First-principles data

We ran PW91 on V2FeCoPd6Ni6 [I-42m] (remark: doubtful: it includes the strain energy of another functional's geometry) and found that its excess enthalpy over a mechanical mixture of P-4m2 VFePd3Ni3 and P-4m2 VCoPd3Ni3 is 1.955 meV per atom.